DFT results

| crystal | symmetry | system | theory | remark | result |
|---|---|---|---|---|---|
| intermetallic Ba₄Ag₃Cu | #25 | V_Ba⁰ defect (next to 5 Ag and 2 Cu), 32-atom cell, from the pure elements | vdW-DF2 | doubtful: it includes the strain energy of another functional's geometry | formation enthalpy 1.1 eV |
| BaCuF6 | R-3m | - | HSE06 | - | calculated Eg 0.0 eV |
| Tl4ZrTe4 | C2/m | - | r2SCAN | - | formation energy -0.6 eV per atom |
| hafnium platinum selenide (HfPt₄Se₁₀) | #164 | Hᵢ⁰ defect, 45-atom cell | HISS | - | electronic density of states near the Fermi level (within about 0.4 eV) 0.087 states/eV per atom |
| Nb₂W₅C₂N₅ | #187 | Zr_W defect (site 1 of 3), 20% Zr | HSE06 | - | electronic density of states near the Fermi level (within about 0.4 eV) 0.208 states/eV per atom |
| (010) intermetallic PdZn₅ surface | #38 | 7.0 Å film | r2SCAN | - | electronic density of states near the Fermi level (within about 0.2 eV) 0.314 states/eV per atom |
| (010) Ga₄AlP₄Sb surface | #8 | 7.9 Å film | r2SCAN | - | surface energy σ 0.8 J m-2 |
| intermetallic In₁₂SnBi₃ | #123 | V_In⁰ defect (site 4 of 5), 32-atom cell | r2SCAN | doubtful: it relaxed to a cell whose proportions differ from the given one's by over 8% | electronic density of states near the Fermi level (within about 0.4 eV) 0.425 states/eV per atom |